DFT results

We ran HSE06 on orthorhombic Sc2HfPt3SnSb2 (space group No. 36) and found that its calculated Eg is 0.00 eV.

When monoclinic K47Mg8Hg2I63 (space group No. 5) is calculated with HSE06, the calculated Eg is 2.09 eV.

When trigonal PbAs2O6 (space group No. 162) is calculated with G0W0 with spin-orbit coupling, the calculated Eg is 4.51 eV.

We ran r²SCAN on 2H-carborundum (space group No. 186) and found that its calculated Eg is 2.65 eV. Experimentally, it has a band gap of 3.3 eV (2H).